Simulation summary

Crystal & System & Functional & Remark & Result \\
\hline
tetragonal (P42/nmc) ZrO2 with Be on 3.12% of the cation sites and compensating vacancies on 1.56% of the O sites & clamped to the polar phase's (001) plane at +2% biaxial strain, in its own lowest orientation, one quasi-random Zr31BeO63 cell & r2SCAN+rVV10 & the tetragonal cell is distorted, and is tetragonal only on average & volume/cation 35.13 Å³; average in-plane normal stress, (σ$_1$ + σ$_2$)/2, tension positive 6.6 GPa \\
antipolar orthorhombic (Pbca) ZrO2 with Y on 6.25% of the cation sites and compensating vacancies on 1.56% of the O sites, with the dopants filling adjacent cation planes in turn, normal to the polar phase's b axis & Zr$_{30}$Y$_2$O$_{63}$ periodic cell, no epitaxial constraint, relaxed lattice & r2SCAN+rVV10 & - & volume/cation 34.01 Å³ \\
Ca/Hf co-substituted wurtzite AlN with cation-site fractions of 16.7% Ca and 16.7% Hf & relaxed lattice parameters and positions (zero stress), one Al$_{32}$Ca$_8$Hf$_8$N$_{48}$ SQS, no configurational averaging & r2SCAN+rVV10 & - & volume/cation 24.21 Å³; c/a ratio 1.559; average internal cell parameter u, in units of c 0.3898 \\
Sc-substituted wurtzite GaN (25% cation-site substitution) & relaxed lattice parameters and positions (zero stress), one Ga$_{36}$Sc$_{12}$N$_{48}$ SQS, no configurational averaging & r2SCAN+rVV10 & - & volume/cation 24.00 Å³; c/a ratio 1.589; average internal cell parameter u, in units of c 0.3835 \\